At the r2SCAN+rVV10 level, Ga₀.₇₅Sc₀.₂₅N with 2.08% cation-site Gd doping in the layered-hexagonal (h-BN-type) phase, layers held planar (fully relaxed, single Ga₃₅Sc₁₂GdN₄₈ SQS) shows an effective coordination of Ga atoms of 3.9, an average bond length of Ga of 1.989 Å, an effective coordination of Sc atoms of 4.6, an average bond length of Sc of 2.119 Å, an effective coordination of Gd atoms of 4.7 and an average bond length of Gd of 2.250 Å. According to ωB97M-V/SMD//B3LYP-D4, Si–O bond cleavage in Si(CH₃)₃-OSi(OH)₃ (silylated oxide or low-k film cluster model) by H₂PO₄⁻ in aqueous solution (reactants plus 3 explicit H2O, etchant conc. 1 M, direct non-adduct route) (remark: this method missed its lab check) has a gas-phase electronic contribution to ΔG‡ at 25 °C of -41.0 kJ/mol, a solvation contribution to the Gibbs free energy of activation (implicit solvent, 25 °C) of 91.4 kJ/mol, a zero-point vibrational energy (ZPVE) contribution to the Gibbs energy of activation at 25 °C of 7.3 kJ/mol, a thermal enthalpy contribution to ΔG‡ at 25 °C of -0.5 kJ/mol and an entropic barrier −TΔS‡ at 25 °C of 56.5 kJ/mol. At the r2SCAN+rVV10 level, a free-standing (001) film of 6 cation layers cut from antipolar orthorhombic (Pbca) HfO2 (indexed on a 10.0 × 5.2 × 5.0 Å cell, with 2 H2O taken up on each face per 52 Å² cell) (remark: not checked against measurements; sensitive to the arrangement of H; the k-mesh can miss a band edge) shows an electron affinity (EA) from the bulk conduction band minimum, higher-vacuum-level face of 2.59 eV and an electron affinity (EA) based on the bulk conduction band edge, on the side where the vacuum level is lower of 2.20 eV. At the DFT-PBEsol level, polar orthorhombic (Pca21) HfO2 with Ce on 12.5% of the cation sites (stress-free, one quasi-random Hf28Ce4O64 cell, single domain, axis 1 the long one and 3 along the polarization as counted from fluorite) (remark: not checked against measurements) shows an elastic stiffness C11 of 360 GPa, an elastic stiffness C22 of 382 GPa, an elastic stiffness C33 of 375 GPa, an elastic stiffness C23 of 137 GPa, an elastic stiffness C13 of 122 GPa and an elastic stiffness C12 of 148 GPa. According to r2SCAN + a Boltzmann size-effect model, LiRuIn₂ (Fm3̄m) (monocrystalline with (111) top facet, current flow in the plane of that facet and normal to [101̄], zero surface specularity) (remark: not checked against measurements; its bulk resistivity comes from a calculation that missed its lab check) has a line resistivity at 295 K (5 nm CD, aspect ratio 1) of 30.2 μΩ-cm, a line resistivity at 295 K (10 nm CD, aspect ratio 1) of 20.5 μΩ-cm and a line resistivity at 295 K (20 nm CD, aspect ratio 1) of 15.7 μΩ-cm. According to rev-vdW-DF2, a parallel WSe₂ bilayer whose stacking order changes from AbA BcB to AbA CaC as one layer slides over the other (-1% equibiaxial strain, bottom-up stacking notation, uppercase anions) (remark: not checked against measurements; sensitive to the choice of valence shells) has an energy per unit length of a shear soliton (FK model) of 0.967 eV/nm, an EDW (tensile wall, FK model) of 1.509 eV/nm and a tensile domain wall width (Frenkel-Kontorova model) of 6.65 nm. At the rev-vdW-DF2 level, the reaction Al(iPr-amd)Cl* → AlCl* + iPr-amd* on Al/Ni-terminated NiAl(110) (iPr-amd: N,N'-diisopropylacetamidinate) (remark: the saddle has no imaginary mode on a rigid slab; DFT didn't follow the whole path) shows a TS Al···N distance (bond cleavage) of 3.69 Å, a Bader charge on the adsorbate in the transition state (net) of -0.20 e and a ΔZPE‡ (forward) of -0.02 eV. At the PBEsol (partly with r2SCAN force constants) + T-matrix and Boltzmann transport level, La on Ga's site in zinc-blende GaP (F-43m) (neutral, 1e20 defects/cm³) (remark: the same calculation in r2SCAN missed its lab check; from a small supercell, whose images affect the defect strongly; rough, as an atom is too loosely held to be harmonic) shows a lattice thermal conductivity κL at 300 K for a boundary mean free path of 20 nm of 5.91 W/(m K), a lattice thermal conductivity κL at 300 K for a boundary mean free path of 100 nm of 11.5 W/(m K) and a lattice thermal conductivity κL at 300 K for a boundary mean free path of 1000 nm of 17.6 W/(m K).